At the ωB97X-D3(BJ) level, the gas-phase formation of Sn(NH2NH)Cl and HCl from SnCl2 and N2H4 by protonolysis shows a Sn-N distance (new bond in the first product) of 2.00 Å, a Sn-N Mayer bond order (new bond in the first product) of 1.06, a Hirshfeld charge on the Sn in the first product of 0.43 e, a H-Cl distance (new bond in the second product) of 1.28 Å and a H-Cl Mayer bond order (new bond in the second product) of 0.99. According to RPBE, CO adsorbed on the bare (111) facet of Ir (coverage 0.98 per nm², intact) (remark: the same calculation in r2SCAN+rVV10 missed its lab check) has an adsorption energy (negative if bound) of -1.74 eV.